Simulation summary

Within r²SCAN with HSE06 band edges, the W self-interstitial in orthorhombic W2O3(PO4)2 (Pnma, #62) (remark: further charges may be stable) is found to have a number of unpaired electrons in the +6 charge state of 0.00, a number of unpaired electrons in the +5 charge state of 1, a number of unpaired electrons in the +4 charge state of 2, a number of unpaired electrons in the +3 charge state of 3 and a number of unpaired electrons in the +2 charge state of 2.

Within DFT-r2SCAN, a neutral Ir vacancy in tetragonal Mg2TiIr5B2 (P4/mbm, #127) (Ir-rich chemical potentials, position 8j, (x, y, z) = (0.07, 0.22, 0.5)) is found to have an E_f (unrelaxed) of 2.83 eV and a change in net magnetic moment of 0.0 μB.

Within DD-RSH-CAM, a K-for-C substitution in 4H-SiC (P63mc, #186) (2b position, fractional coordinates 1/3, 2/3, 0.44) (remark: further charges may be stable) is found to have a (+3/+2) level relative to the valence band maximum of 1.15 eV, a (+3/+2) level's depth below the conduction band minimum of 2.21 eV, a (+2/+1) level relative to the valence band maximum of 1.73 eV, a (+2/+1) level's depth below the conduction band minimum of 1.63 eV, a (+1/0) level relative to the valence band maximum of 2.36 eV and a (+1/0) level's depth below the conduction band minimum of 1.00 eV.

A (001)-oriented surface of orthorhombic Y4PtS2 (Cmcm, #63) (terminated by a half layer of YPt over Y) was studied in DFT-r2SCAN, where its isotropic surface stress f (tensile positive) equals -0.2 N/m.

A Cl-for-O substitution in xenotime ErPO4 was studied in r²SCAN with HSE06 band edges, where its ZPL (h⁺ capture at q = -1) equals 4.09 eV, its reorganisation energy λ for hole capture by a centre of charge -1 equals 1.83 eV, its average vibrational quantum for hole capture by a center of charge -1 equals 73 meV, its lower-bound Huang-Rhys factor for capture of a hole by the defect with charge -1 equals 24.9, its classical activation energy for non-radiative capture of a hole by the defect with charge -1 equals 0.70 eV and its peak photon energy emitted if hole capture by the -1 charge state is radiative equals 2.27 eV.

A La-for-Al substitution adjacent to a Zr-for-Al substitution in sapphire (Al2O3) was studied in DFT-r2SCAN, where its pair binding energy (> 0 is attractive) for La_Al^{••} + Zr_Al^{•} → (La_Al–Zr_Al)^{•••} equals -0.34 eV, its pair binding energy (> 0 is attractive) for La_Al^{•} + Zr_Al^{•} → (La_Al–Zr_Al)^{••} equals 0.01 eV, its pair binding energy (> 0 is attractive) for La_Al^{×} + Zr_Al^{•} → (La_Al–Zr_Al)^{•} equals 0.36 eV, its pair binding energy (> 0 is attractive) for La_Al^{×} + Zr_Al^{×} → (La_Al–Zr_Al)^{×} equals 0.47 eV and its pair binding energy (> 0 is attractive) for La_Al^{×} + Zr_Al′ → (La_Al–Zr_Al)′ equals 0.86 eV.

The (110) surface of MnTiF6 (Fm-3m) (ending in 2 F over MnTiF2, from the bulk band edges) was studied in r²SCAN+U, where its electron affinity equals 4.8 eV.

Within DFT-HSE06, a (110)-oriented surface of tetragonal GeSiS4 (I-4, #82) (terminated by S over SiS2, from the bulk band edges) is found to have an E_vac − E_VBM of 7.6 eV.

Within r²SCAN+rVV10 with HSE06 band edges, O vacancy in anti-Ruddlesden-Popper Ca4Sb2O (I4/mmm) (remark: further charges may be stable) is found to have a (+1/0) level relative to the valence band maximum of 1.00 eV and a (+1/0) level's depth below the conduction band minimum of 0.54 eV.

Within r²SCAN+rVV10, the (110) surface of TaTe4 (P4/ncc) (ending in 2 Te over Te) is found to have a specific surface energy of 0.3 J m⁻².

H at an interstitial site in cubic Pb2SmAl3O8 (Pn-3m, #224) (growth conditions most conducive to defect formation) was studied in r²SCAN with HSE06 band edges (remark: further charges may be stable; The perfect crystal gains by a distortion that a defect or a carrier set off in another calculation, so it is probably unstable at 0 K, and these numbers are for the undistorted form), where its formation energy in the +1 charge state with the Fermi level at the valence band maximum equals -1.38 eV and its formation energy in the -1 charge state with the Fermi level at the valence band maximum equals 4.40 eV.

A (0001)-oriented surface of trigonal CaCu2S2 (P-3m1, #164) (terminated by Cu over S) was studied in DFT-r2SCAN, where its Δz of surface Cu (positive away from the slab center) equals -0.37 angstrom.

A La-for-Ca substitution in monoclinic Ba2Ca(BO3)2 (C2/m, #12) was studied in r²SCAN with HSE06 band edges (remark: further charges may be stable), where its number of unpaired electrons in the +1 charge state equals 0.00 and its number of unpaired electrons in the 0 charge state equals 1.

A random alloy of Ni0.375Cu0.625WO4 (P2/c) was studied in r²SCAN+U, where its mean first-shell distance R for Ni–O pairs equals 2.08 angstrom and its mean first-shell distance R for Cu–O pairs equals 2.09 angstrom.

Within r²SCAN with HSE06 band edges, a Si-for-vanadium substitution in brannerite CdV2O6 is found to have an emission FWHM at 300 K for electron capture in charge state 0 of 0.64 eV.

Within DFT-r2SCAN, the (111) surface of CrMnIr2 (P4/mmm) (ending in CrMnIr2 over CrMnIr2) is found to have a sphere-integrated magnetisation of the outermost manganese atoms of 3.79 μB and a sphere-integrated magnetisation of the outermost chromium atoms of 3.17 μB.

Within r²SCAN with HSE06 band edges, a F-for-O substitution in hexagonal BiTa7O19 (P-6c2, #188) (Wyckoff 12l, (x, y, z) = (0.42, 0.09, 0.65), allowed chemical potentials minimizing the defect's ΔHf) (remark: further charges may be stable) is found to have a formation energy in the +1 charge state with the Fermi level at the valence band maximum of -2.62 eV.

A C-for-O substitution in alpha-TeO2 was studied in DFT-HSE06, where its (+4/+2) level relative to the valence band maximum equals 1.36 eV and its (+4/+2) level's depth below the conduction band minimum equals 2.79 eV.

A Bi vacancy in trigonal Bi4SnTe7 (P-3m1, #164) (Wyckoff position 2d (1/3, 2/3, 0.16)) was studied in DFT-HSE06, where its (+1/−3) level relative to the valence band maximum equals 0.22 eV and its (+1/−3) level's depth below the conduction band minimum equals 0.60 eV.

Within r²SCAN with HSE06 band edges, antisite Nd on the Bi sublattice in tetragonal NdBi2O4Br (P4/mmm, #123) (growth conditions most conducive to defect formation) (remark: Its formation energy is below zero at every Fermi level, so either the crystal takes up this defect in bulk, or a competing phase that would limit it isn't listed) is found to have a defect formation energy with EF halfway between the VBM and CBM of -0.19 eV.

Within DFT-r2SCAN, a (001)-oriented surface of monoclinic Be2Sn2As3P (C2, #5) (terminated by a half layer of P over Be) is found to have a specific surface energy of 1.0 J m⁻².

A neutral Mn vacancy in Heusler Co2MnGe (manganese chemical potential at its upper limit) was studied in DFT-r2SCAN (remark: ends as Co on Mn's site beside a vacancy of Co), where its E_f (unrelaxed) equals 2.62 eV and its change in net magnetic moment equals -0.8 μB.

A Te vacancy in chalcopyrite AgAlTe2 was studied in DFT-HSE06, where its (+2/0) level relative to the valence band maximum equals 0.53 eV, its (+2/0) level's depth below the conduction band minimum equals 1.58 eV, its (0/−1) level relative to the valence band maximum equals 1.08 eV, its (0/−1) level's depth below the conduction band minimum equals 1.04 eV, its (−1/−2) level relative to the valence band maximum equals 1.55 eV and its (−1/−2) level's depth below the conduction band minimum equals 0.57 eV.

A (100)-oriented surface of triclinic C12H8Hg2I4N6 (P-1, #2) (terminated by I over H, CH, CH, C, N and Hg, from the bulk band edges) was studied in DFT-HSE06, where its E_vac − E_VBM equals 6.7 eV.